DFT results

formula & space group & case & method & remark & result \\
\hline
zircon-type HfSiO$_4$ & - & oxygen divacancy, charge -1, spin 1/2, about C1 symmetry, nucleus: O with 1 Si at 1.70 Å and 2 Hf at 2.08 to 2.22 Å, 4.08 Å from the atom with the most spin & hybrid DFT (HSE06) & this charge is never the stable one & isotropic ¹⁷O hyperfine coupling a -15.4 MHz; axial ¹⁷O hyperfine coupling b (A∥ = a + 2b) -1.94 MHz; net spin on the atom (in its Voronoi cell) 0.017 electrons; net s spin on the atom (in its PAW sphere) 0.002 electrons; net p spin on the atom (in its PAW sphere) 0.007 electrons \\
bare Cu(111) slab & - & reaction RuO4 → RuO3* + O* at a full inhibitor layer of 1-hexyne (bound by BuCCH → C6H9* + ½ H2; 6.1 per nm²), in-plane cell area 1.48 nm², pressure of the gas 10 Pa & transition-state theory on r2SCAN+rVV10 & not checked against measurements; each molecule is taken to wait as the bound ion; from a constrained structure, not a true saddle; the inhibitors move aside, over an unknown barrier; the rate leaves out the wait in a deeper state, so may be far too fast; the top may be a constrained point on the way into the layer; with estimated vibrations & log10 of the reverse rate constant in s⁻¹ (250 °C) -7.4; log10 of the reaction probability per collision (250 °C) -4.4 \\
extra ruthenium atom in amorphous hydrogenated silicon carbide (a-SiC:H) with H content of 42% & - & q = +2, E$_F$ = E$_g$/2 above the VBM, average of the lowest-energy sites of all cells & DD-PBE0 on r2SCAN geometries & not checked against measurements; the glass is a bond-switching model & solution energy (against a free Ru atom) -1.59 eV \\
gas-phase dissociative electron attachment e⁻ + SiMe2(OSiMe3) → SiMe2 + OSiMe3⁻ & - & - & r2SCAN-D4//ωB97X-D3(BJ) & not checked against measurements & thermochemical threshold energy at 0 K 1.90 eV \\
zinc blende GaN with Sb on 4.17% of the cation sites & - & stress-free, one quasi-random Ga46Sb2N48 cell & DFT-PBEsol & not checked against measurements & energy relative to the wurtzite phase 15.2 meV per formula unit \\
amorphous InGaZnO$_4$ with a low mass density of 5.53 g cm⁻³ & - & O atom (bonded to 4 In; to 3 In and 1 Zn without the defect; 2.81 Å from the defect) at interstitial H (charge -1; as a hydroxyl; nearest metals Zn at 2.3 Å, In at 2.6 Å, Zn at 2.9 Å, In at 2.9 Å and Ga at 2.9 Å) & DFT (r2SCAN) & not checked against measurements; a learned potential made the glass; metals trap two of the electrons, and in HSE06 such forms are almost never as stable as charge +1; without the cell's charged background, about 0.2 eV higher per unit of positive charge; with the core hole its sign may differ & initial-state O 1s binding-energy shift (relative to its element's mean in the defect-free film) -0.46 eV; initial-state O 1s binding-energy shift (relative to the same atom without the defect) -0.21 eV \\
surface reaction AlH(CH$_3$)$_2$Cl_ads → AlH(CH$_3$)$_2$_ads + Cl_ads on IrAl(110), Al/Ir termination & - & - & rev-vdW-DF2 & this method puts whole depositions too far uphill; a bond is so stretched that an adsorbate may be little more than its pieces & reaction energy (each species adsorbed separately) 0.23 eV \\
bare Si(100) in the p(2×2) buckled-dimer reconstruction & - & surface Si atom (bonded to 3 Si, and to O of the adsorbate; 0.3 Å below the adsorbate-free surface's top heavy atom) beside reacted SOCl2 (split into OS (on Si) and 2 × Cl (on Si)), adsorbate coverage of 0.85 per nm² & r2SCAN on r2SCAN+rVV10 geometries & other products may be lower & Bader charge of Si (ground state) 0.77 e; Bader charge of Si (with the core hole, counting its charge) -0.24 e \\
rutile GeO2 & P42/mnm & Hf on Ge's site, charge 0 & DFT (r2SCAN) & - & Bader charge of O (mean over 6 atoms 2.0 Å from the defect's centre) -1.31 e; Bader charge of Ge (mean over 2 atoms 2.9 Å from the defect's centre) 2.60 e; Bader charge of O (mean over 4 atoms 3.3 Å from the defect's centre) -1.30 e; Bader charge of O (mean over 3 atoms 3.5 Å from the defect's centre) -1.29 e; Bader charge of O (mean over 2 atoms 5.2 Å from the defect's centre) -1.29 e \\
antipolar orthorhombic Pbca Hf$_{0.5}$Zr$_{0.5}$O$_2$ & - & on a (001) polar-phase template at +2% epitaxial strain, in its own energetically favored orientation, one Hf$_{16}$Zr$_{16}$O$_{64}$ quasirandom configuration & DFT-PBEsol & not checked against measurements & shortest edge of the pseudocubic cell 4.927 Å; middle edge of the pseudocubic cell 5.135 Å; longest edge of the pseudocubic cell 5.347 Å \\
an isolated pair of neutral Mn and Fe atoms & - & lowest electronic state found, spin-unrestricted & scalar-relativistic Hartree-Fock & unlike r2SCAN's & net number of unpaired spins (0.5 Å apart) 3; net number of unpaired spins (1.2 Å apart) 1; net number of unpaired spins (1.3 Å apart) 1; net number of unpaired spins (1.8 Å apart) 9; net number of unpaired spins (2 Å apart) 3; net number of unpaired spins (2.2 Å apart) 11 \\
monoclinic ZrO$_2$ & - & nitrogen substitutional on oxygen, charge +2, spin 1/2, on the O site with 3 Zr at a mean 2.09 Å, about C1 symmetry, nucleus: O with 3 Zr at 2.06 to 2.13 Å, 2.72 Å from the atom with the most spin & r2SCAN on HSE06 geometries & - & quadrupole coupling eQVzz/h of ¹⁷O -0.77 MHz; net spin on the atom (in its Voronoi cell) 0.029 electrons \\
gas-phase reaction MoH2Cp2 + Si(OH)4 → MoH2(OSi(OH)3)Cp + CpH & - & second reactant: a molecular model of a silanol, in a model with no Si-H; surface modeled: silica & transition-state theory with Eckart tunneling on ωB97M-V//ωB97X-D3(BJ) & not checked against measurements; part of the path wasn't followed, so the barrier may be higher & log10 of the reaction probability per collision (100 °C, high-pressure limit) -28.1; log10 of the reaction probability per collision (200 °C, high-pressure limit) -23.6; log10 of the reaction probability per collision (300 °C, high-pressure limit) -20.6; log10 of the reaction probability per collision (400 °C, high-pressure limit) -18.5 \\
oxidation of the Si–H bond in the silicon cluster model Si(SiH$_3$)$_3$–H by peracetic acid in water & - & one-step oxidation, [etchant] = 1 M, 3 extra explicit H2O & ωB97M-V/SMD//B3LYP-D4 & this method missed its lab check; the change with temperature is unreliable; B3LYP-D4 and ωB97M-V disagree, so the saddle may be misplaced; probably too high, as this functional overestimates saddles with a long O-O bond & Gibbs energy barrier at 80 °C (largest rise from the reactants or any minimum reached first) 153.8 kJ/mol; log10 of the Eyring rate per bond in s⁻¹ (80 °C, 1 mol/L of etchant) -9.9 \\
TaCl$_5$ on an initially clean (111) surface of Cu$_2$O & - & non-dissociative adsorption, θ = 0.81 nm⁻² & r2SCAN+rVV10 & distant slab atoms move, so it may depend on the cell's size; the surface is metastable, as it has a lower form & deformation energy of the surface 1.44 eV; deformation energy of the adsorbate 2.10 eV; interaction energy of the deformed adsorbate and surface -7.04 eV; nonlocal dispersion term of the adsorption energy -0.67 eV; zero-point energy change on adsorption 0.02 eV; highest harmonic wavenumber of the adsorbate 383 cm-1 \\
Ag self-diffusion along the Σ17 (410)[001] symmetric tilt grain boundary in fcc Ag & - & - & DFT-PBEsol & the same calculation in r2SCAN missed its lab check; may depend on the cell's width & activation energy in the easiest direction minus the bulk's -1.45 eV \\
AlH$_2$F on the (0001) surface of ruthenium & - & - & RPBE//rev-vdW-DF2 & the same calculation in rev-vdW-DF2 missed its lab check & adsorption energy (negative if bound) -2.93 eV; formation energy (against Al(s), HF(g) and H2(g)) -3.35 eV \\
dissociation of adsorbed CH$_2$CHCO into adsorbed CHCHCO and H on Rh(111) & - & - & optB88-vdW//rev-vdW-DF2 & the same calculation in rev-vdW-DF2 missed its lab check & activation barrier from the adsorbed reactant 0.65 eV \\
otherwise clean Ge(001)-2×1 & - & reaction H* + H* → H2(g) (recombinative desorption) at the two atoms of one dimer (Ge-H and Ge-H), 2.56 nm² cell & r2SCAN+rVV10 & this method missed its lab check on barriers; a higher saddle may lie on the way; other bonds change too; the surface rearranged as it relaxed & activation barrier 1.97 eV; reverse barrier (from the adsorbed products) 0.80 eV \\
Mo(110) slab with a p(2×1) array of O adatoms in threefold-coordinated hollows (½ monolayer) & - & C atom (in C11H13Hf; bonded to 3 H and Hf) of reacted HfCp2Me2 (split into C11H13Hf (on O) and CH3 (on Mo)), adsorbate coverage of 0.89 per nm² & r2SCAN+rVV10 & other products may be lower & shortest bond length C-H 1.09 Å; longest bond length C-H 1.11 Å; bond length C-Hf 2.29 Å; height above the adsorbate-free surface's top heavy atom 2.0 Å \\
free-standing (110) slab of tetragonal (P42/nmc) HfO$_2$ with 5 cation layers & - & pristine surface, fixed symmetry, indexed using lattice parameters 3.6, 3.6 and 5.2 Å & r2SCAN+rVV10 & not checked against measurements; keeps its phase only while its symmetry is held & mean cation Bader charge in cation layer 1 (counted from the surface, mean of both faces) 2.59 e; mean cation Bader charge in cation layer 2 (counted from the surface, mean of both faces) 2.67 e; mean cation Bader charge in cation layer 3 (counted from the surface, mean of both faces) 2.66 e \\
dried a-SiO$_2$ surface (strained, exposed Si, 1.4 free OH nm⁻²) & - & band of the O-H stretch of OH bonded to Si (one mode per cell) at the reacting site before the step O-H* + HfCl4 → O-HfCl3* + HCl, 1.5 nm² surface cell & r2SCAN+rVV10 & not checked against measurements; one small patch, and a learned potential made the glass & infrared intensity (per cell, field normal to the surface) 5.3 km/mol \\
cubic diamond (C) & - & arsenic substitutional, lowest-energy configuration for each charge state & hybrid DFT (HSE06) & - & change in formation energy at a hydrostatic volume change of -1.5% (charge +1, Fermi level at the valence band top) 483 meV; change in formation energy at a hydrostatic volume change of +1.5% (charge +1, Fermi level at the valence band top) -470 meV; change in formation energy at -2% biaxial strain in the (001) plane in the most favourable orientation (charge +1, Fermi level at the valence band top) 1290 meV; change in formation energy at +2% biaxial strain in the (001) plane in the most favourable orientation (charge +1, Fermi level at the valence band top) -838 meV; change in formation energy at -1% strain under uniaxial stress along [110] in the most favourable orientation (charge +1, Fermi level at the valence band top) 332 meV; change in formation energy at +1% strain under uniaxial stress along [110] in the most favourable orientation (charge +1, Fermi level at the valence band top) -211 meV \\
amorphous oxide with a metal composition of In:Ga:Zn = 1:3:2 & - & In atom (neighbours O at 2.08, 2.13 and 2.13 Å; nearest metal Ga at 3.01 Å; 1.65 Å from the defect) with the most spin in its sphere at an O vacancy (charge +1; the missing O was bonded to 2 In, 1 Ga and 1 Zn; nearest metals In at 1.7 Å, Ga at 1.8 Å, Zn at 2.6 Å, In at 2.6 Å and Ga at 3.7 Å) & LAK on r2SCAN geometries & not checked against measurements; a learned potential made the glass; the isotropic part lacks core polarization; this form is never the stable one in HSE06 & isotropic ¹¹⁵In hyperfine coupling 2971 MHz; principal ¹¹⁵In hyperfine value (smallest in size) 2872 MHz; principal ¹¹⁵In hyperfine value (middle in size) 2878 MHz; principal ¹¹⁵In hyperfine value (largest in size) 3163 MHz \\